{"compound": "AlZnAuTi", "space_group": "F-43m", "method": "rev-vdW-DF2", "computed E_gap [eV]": 0.00}
{"compound": "Au3TaSeTe3", "space_group": "R3m", "method": "r²SCAN", "hole eff. mass (directional harmonic avg.) [m_0]": 0.313}
{"compound": "Sn2Au2CuAg3", "space_group": "Amm2", "method": "GGA-PBEsol", "computed E_gap [eV]": 0.00}
{"compound": "ScLuTe3", "space_group": "Cmc21", "method": "optB88-vdW", "hole eff. mass (directional harmonic avg.) [m_0]": 0.369}
{"compound": "Al2Sr3As3P", "space_group": "C2", "method": "HSE", "lowest q = 0 optical phonon frequency ν_opt (minus sign if imaginary) [1/cm]": 58.08}
{"compound": "ordered Ga0.25Al0.75Sb", "space_group": "Amm2", "method": "GGA-PBEsol", "lowest q = 0 optical phonon frequency ν_opt (minus sign if imaginary) [1/cm]": 43.40}
{"compound": "ThMgI2Br4", "space_group": "C2/m", "method": "DFT-LDA", "me* [m_0]": 1.11}
{"compound": "Cu2BeBrCl3", "space_group": "Cm", "method": "BEEF-vdW", "hole eff. mass (directional harmonic avg.) [m_0]": 2.355, "formation energy referenced to the I-42m phases of BeCu2Cl4 and BeCu2Br4 [meV atom⁻¹]": 2.148}
{"compound": "SnInAg6", "space_group": "P-6m2", "method": "GAM", "computed E_gap [eV]": 0.00}
{"compound": "TaTiMo2Si4", "space_group": "Pm", "method": "rev-vdW-DF2", "computed E_gap [eV]": 0.00}
{"compound": "AgCd2GaTe4", "space_group": "I-42m", "method": "AM05", "atomic volume [Å³ per atom]": 32.4}
{"compound": "LuY2Mg3", "space_group": "P4/mmm", "method": "r²SCAN", "lowest q = 0 optical phonon frequency ν_opt (minus sign if imaginary) [1/cm]": 77.14}
{"compound": "Ba3SSe2", "space_group": "P-3m1", "method": "r2SCANh", "computed E_gap [eV]": 2.96}
{"compound": "Mg2ScCu", "space_group": "F-43m", "method": "r²SCAN", "D_calc [g/cm^3]": 3.519, "mean NN distance [Å]": 2.888, "lattice constant a [Å]": 6.669, "average nearest-neighbor distance at the 8-coordinate Cu site [Å]": 2.888}
{"compound": "Pb3CdTe4", "space_group": "Pmmm", "system": "-1% biaxial strain in the (001) plane", "method": "GFN1-xTB (tight binding)", "lowest q = 0 optical phonon frequency ν_opt (minus sign if imaginary) [1/cm]": 22.34}
{"compound": "stannous bromide", "space_group": "C2/m", "system": "on the lattice of SnCl2", "method": "r2SCAN+rVV10", "lowest q = 0 optical phonon frequency ν_opt (minus sign if imaginary) [1/cm]": 36.58}